## KCrOsO6 [P312], (11-20) surface, 7.6 Å film
DFT-LDA results
remark: not the ground state; doubtful: it includes the strain energy of another functional's geometry
specific surface energy: 0.16 J/m²

## Ba5S4Te [I4/m]
PET-OMAD-S (machine-learned potential) results
elastic constant C44: 14.46 GPa
Γ-point frequency of the computational cell's topmost phonon branch: 203.7 cm-1
Poisson's ratio ν_H in the Hill approximation: 0.265
longitudinal sound velocity v_l (polycrystalline): 3.921 km s⁻¹
polycrystalline shear wave velocity: 2.216 km s⁻¹
θ_D from the mean sound velocity: 226.7 K